Simulation summary

reaction Ti(N(CH3)2)Cp(NH)* → Ti(N(CH3)2)CpN* + H* on N/Ti-terminated TiN(100)
functional: rev-vdW-DF2
remark: this method puts whole depositions too far uphill
ΔE_rxn (species adsorbed separately): 0.98 eV